First-principles data

1. the gas-phase ligand exchange VCl4 + AlI3 → VCl3I + AlClI2: ωB97X-D3(BJ) V-I distance (new bond, first product) 2.46 Å, V-I Mayer BO (bond formed, product 1) 1.32, first product's Hirshfeld charge on vanadium 0.28 e